DFT results

Calculations on one Kr atom in a-SiCN:H with 21 at.% H (modeled as Si46N32C26H28) (at the bottleneck of one simulation cell, in a ring of 6 Si, 3 C and 3 N atoms, centered 1.18 Å from the nearest atom of the unperturbed glass, shortest contact Kr–H 2.02 Å) with r2SCAN+rVV10 (remark: the glass is a bond-switching model) yield a distance covered in the barrier-crossing hop of 3.9 angstrom, a largest net host-atom displacement for the hop across the barrier of 2.7 angstrom, an E_TS − E(shallower site) for that single hop at coarser settings of 1.95 eV and a single-hop migration barrier from the deeper site (coarser settings) of 2.94 eV. With HSE06, we obtain for interstitial Ge in zinc-blende SiGe in F-43m (an ordered alloy, net spin 0 μB at charge +2 and 1 μB at charge +1) (remark: one charge is never the lowest (negative U); such values missed their lab check) a reorganisation energy λ for q = +2, starting at the q = +1 equilibrium geometry of 0.10 eV, a HR factor, q = +2, starting at the q = +1 geometry of 6.0, an effective phonon energy at charge +2, +2/+1 configuration coordinate of 16 meV, a reorganisation energy λ for q = +1, starting at the q = +2 equilibrium geometry of 0.08 eV, a HR factor, q = +1, starting at the q = +2 geometry of 5.0 and an effective phonon energy at charge +1, +2/+1 configuration coordinate of 15 meV. Calculations on the reaction ZrCl4 → ZrCl3* + Cl* at a full inhibitor layer of butanethiol (bound by BuSH → C4H9* + S* + ½ H2; 2.7 per nm²), less one molecule per cell, on clean W(110) (surface cell area 1.48 nm², p = 10 Pa) with transition-state theory on r2SCAN+rVV10 (remark: not checked against measurements; no saddle was found; the products lie above the transition state; with estimated vibrations) yield a log10 of the one-way (forward) rate per site in s⁻¹ at 250 °C, with no reverse reaction of 4.2. Calculations on Si(100) 2×1 with both atoms of every dimer bearing one H, after 0.8 HF per nm² have adsorbed (1.18 nm² surface cell) with r2SCAN+rVV10 (remark: a rebuilt layer, which a real surface needn't reach; from a provisional projection) yield an initial-state average ICOHP of the back bonds to Si left unbroken, for surface Si that gains 1 added F neighbors of -5.49 eV and a post-modification mean ICOHP of surviving Si-Si back bonds at surface Si bonded to 1 added F of -5.69 eV. With r²SCAN, we obtain for H diffusion along the coincidence interface of Rh(111) with Ti-terminated TiN(111) (matched at 16:13 surface cells, rotated by 13.9°, TiN strained by -0.4% and -0.4%) (remark: this method missed its lab check; an idealized interface) an E_a along [-101], with any defect formation energy included of 0.51 eV, an E_a along [1-21], with any defect formation energy included of 0.51 eV, a minimum activation energy over directions, referenced to bulk diffusion of 0.13 eV and a Q_gb,min − Q_bulk + E_seg of -0.19 eV. With r²SCAN, we obtain for an In atom (neighbours O at 2.09, 2.13, 2.17, 2.18, 2.21 and 2.55 Å; nearest metal In at 3.13 Å; 5.32 Å from the defect) at an O vacancy (charge +1; the missing O was bonded to 4 In; nearest metals In at 2.1 Å, In at 2.2 Å, In at 2.5 Å, In at 2.6 Å and In at 3.6 Å) in non-crystalline In–Ga–Zn oxide with [In]:[Ga]:[Zn] = 3:1:1 (remark: a learned potential made the glass; the structure isn't a minimum in HSE06; this form is never the stable one in HSE06) a s-orbital spin population in the atom's PAW sphere of 0.002 electrons, a p component of the local spin magnetization in the PAW sphere of 0.001 electrons and a d spin density integrated over the atom's PAW sphere of 0.000 electrons. Calculations on heavily doped InGaZnO4 (R3m) in which 1.4×10²¹ titanium atoms per cm³ replace 11.1% of the zinc atoms (host crystal with unmixed Ga and Zn layers at its undoped r2SCAN lattice constants, regularly spaced neutral dopants, without spin-orbit effects) with HSE06 on r2SCAN geometries (remark: not checked against measurements) yield an E_F relative to the CB edge (undoped host, equal number of excess electrons, jellium countercharge) of 1.374 eV. Calculations on BH2F adsorbed on Rh(111) with r2SCAN+rVV10//rev-vdW-DF2 (remark: the same calculation in rev-vdW-DF2 missed its lab check; some starts fell apart, so it may be short-lived; the slab's lower magnetic state isn't used) yield a ΔE_ads (negative for stable adsorption) of -0.13 eV and a ΔE_f (vs. BH3(g), HF(g), H2(g)) of -1.56 eV. With HSE06, we obtain for the Al_Ga–Vac_Ga pair in GaN (charge -2, spin 1/2, about C1 symmetry, nucleus: Ga with 4 N at 1.92 to 1.96 Å, 1.92 Å from the atom with the most spin) (remark: the isotropic part lacks core polarization) a smallest-magnitude principal value of the ⁶⁹Ga hyperfine tensor of -101 MHz, a ⁶⁹Ga principal hyperfine coupling constant (second largest in magnitude) of -104 MHz and a principal value of A(⁶⁹Ga) with the greatest magnitude of -104 MHz. Calculations on interstitial N at the coincidence interface of Al3Sc(111) with Si-terminated 3C-SiC(111) (solute coverage 1 atom per 1.16 nm², 4:13 coincidence cell, 13.9° rotation, SiC strained 4.1% and 4.1%) with r²SCAN (remark: this method missed its lab check; an idealized interface, with no sites tried inside the SiC; the conductor would break within itself first; includes a transfer of charge that parted faces wouldn't have) yield a Rice-Wang embrittlement energy per solute atom, signed negative for embrittlers and positive for cohesion enhancers, solute ending up on the SiC fracture surface of 1.58 eV and a ΔW_sep (solute on the SiC fracture surface) of 0.22 J/m^2. Calculations on gaseous WHCl (name: chlorohydridotungsten) with ωB97M-V//ωB97X-D3(BJ) yield a multiplicity of the most stable spin state of 5. With r2SCAN-D4/SMD//B3LYP-D4 with 12 explicit outer waters, we obtain for the aqueous equilibrium [HfCl(OH)5]²⁻ + Cl⁻ + H⁺ ⇌ [HfCl2(OH)4]²⁻ + H2O (remark: not checked against measurements, and ωB97M-V/SMD's mean absolute error on binding constants is 1.8 log units) a log K_eq at 25 °C of 0.1.